Simulation summary

PBEsol ΔSCF on HSE06 geometries predicts that an Al atom (bonded to 5 O at 1.83 to 2.03 Å; 1.8 Å from the defect's centre; 1.7 Å into the amorphous Al2O3 from the interface) at an O vacancy (charge +2; 0.1 Å into the amorphous Al2O3 from the interface) in a stack of amorphous ZrO2/amorphous Al2O3 heterostructure (remark: atoms' shifts narrowly missed their lab check; one small model of the interface; includes a wider rearrangement of the stack; atoms move off their sites; the defect has rebonded away from its first site; the frozen core made Al's shifts 12% off in test molecules) has an Al 2p binding energy shift with respect to the same atom without the defect of 0.62 eV, a ΔEB^initial(Al 2p) vs. the same atom without the defect of 0.61 eV and an Al 2p ΔBE, final-state part (with defect minus without, same atom) of 0.01 eV.
HSE06 ΔSCF gives an Al atom (bonded to 5 O at 1.80 to 1.98 Å; 2.0 Å from the defect's centre; at the interface) at an O vacancy (charge +2; 0.1 Å into the amorphous Al2O3 from the interface) in a stack of amorphous Al2O3/amorphous InGaZn4O7 heterostructure (remark: atoms' shifts narrowly missed their lab check; one small model of the interface; includes a wider rearrangement of the stack; the frozen core made Al's shifts 12% off in test molecules) an Al 2p binding energy shift with respect to the same atom without the defect of 0.91 eV.